Calculated properties

The reaction HCl(g) → HCl(surface, split or whole) on (0001) surface of AlN, three quarters of its topmost aluminum atoms capped by NH₂ and the remainder by NH₃, following adsorption of 8.0 HCl per square nanometer (1.00 nm² supercell) was studied in RPBE//r2SCAN+rVV10 (remark: not checked against measurements; the polar slab has an unscreened field), where its mean reaction energy between zero coverage and this coverage equals -1.01 eV and its avg. reaction energy, initial coverage 6.0 nm⁻², final coverage as stated equals -1.12 eV. interstitial C at the Σ9 (221)[1-10] symmetric tilt grain boundary in fluorite CoSi2 (solute concentration per unit boundary area: 0.79 nm⁻²) was studied in r2SCAN (remark: not checked against measurements), where its most-stable-site segregation energy, bulk CoSi₂ same-site reference, negative when bound equals -0.46 eV. An O atom (bonded to 1 Ga and 2 Zn; 3.96 Å from the defect) at an O vacancy holding one H (charge -1; as H on metal; the missing O was bonded to 3 Ga; nearest metals Ga at 1.6 Å, Ga at 1.7 Å, Ga at 2.1 Å, Ga at 3.2 Å and Ga at 3.6 Å) in amorphous gallium zinc oxide with an atomic Ga:Zn ratio of 5:1 was studied in r2SCAN (remark: such values missed their lab check; a learned potential made the glass; metals trap two of the electrons), where its C_Q (e²qQ/h) of ¹⁷O equals 4.98 MHz and its EFG asymmetry parameter η equals 0.63. Within RPBE//rev-vdW-DF2, the reaction Al(N(CH3)2)2(acac)* → Al(N(CH3)2)2* + acac* on Al-terminated Ni2Al3(10-11) (acac: acetylacetonate) (remark: the saddle has no imaginary mode on a rigid slab) is found to have a forward activation barrier from the adsorbed reactant of 0.95 eV and an E_a,app (from the gas-phase reactant) of -0.26 eV.